DFT results

- V3RhAu (I4mm), Co dopant on a Rh site (Co_Rh), site fraction 1/5: DFT-PBEsol substitutional energy 0.6 eV
- Ag2SbAlTe4 (I-4), Zn substituting for Ag (site 2 of 2), 1 in 10: hybrid DFT (HSE06) (remark: doubtful: it includes the strain energy of another functional's geometry) substitutional energy 0.3 eV
- VMoSb4 (Cm), As dopant on a Sb site (As_Sb) (next to 2 Mo, 3 Sb and 1 V), site fraction 1/24: DFT (LDA) (remark: doubtful: it includes the strain energy of another functional's geometry) substitutional energy -0.4 eV
- Cs3GaP2 (P21/c), Si substituting for Ga (site 1 of 2), 1 in 8: AM05 (remark: doubtful: it includes the strain energy of another functional's geometry) substitutional energy 0.4 eV
- Na3HgF6 (R3), In substituting for Hg, 1 in 4: PET-OMat-S (machine-learned potential) substitutional energy -6.0 eV
- HfMoSb4 (Cm), Sn dopant on a Sb site (Sn_Sb) (next to 3 Hf and 2 Mo), site fraction 1/32: r2SCAN+SOC (remark: doubtful: it includes the strain energy of another functional's geometry) substitutional energy 0.6 eV
- HfNbZn2 (P4/mmm), Sc dopant on a Hf site (Sc_Hf), site fraction 1/8: r2SCAN+SOC (remark: doubtful: it includes the strain energy of another functional's geometry) substitutional energy 0.0 eV
- SiN2 (Pa-3), Au dopant on a Si site (Au_Si), site fraction 1/8: LAK (remark: doubtful: it includes the strain energy of another functional's geometry) substitutional energy 8.3 eV
- Mg6YAg4 (P-6m2), Ca dopant on a Mg site (Ca_Mg) (4-fold site), site fraction 1/18: DFT (r2SCAN) substitutional energy 0.2 eV
- SrPtZn (P-6m2), In dopant on a Zn site (In_Zn), site fraction 1/8: GAM substitutional energy 0.1 eV
- CaLa2Ni4Ga2 (C2/m), Co dopant on a Ni site (Co_Ni) (4-fold site), site fraction 1/12: r2SCAN+rVV10 (remark: doubtful: it includes the strain energy of another functional's geometry) substitutional energy 0.8 eV
- CaCuPtGe2 (I-4m2), Na dopant on a Ca site (Na_Ca), site fraction 1/5: optB88-vdW (remark: doubtful: it includes the strain energy of another functional's geometry) substitutional energy 1.6 eV